* m-zirconium oxide, Sr–N defect pair (Sr(Zr)–N(O)), charge +2, spin 1/2, on the O site with 3 Zr at a mean 2.09 Å, about C1 symmetry, nucleus: Zr with 7 O at 2.01 to 2.35 Å, 3.15 Å from the atom with the most spin: PBEsol on HSE06 geometries CQ(⁹¹Zr) -37.8 MHz, net spin within the atom's Voronoi cell 0.014 electrons